GaPt₇ [Fm-3m] by isotropic Eliashberg theory in r2SCAN -> isotropic Eliashberg T_c (r2SCAN) 1.5 K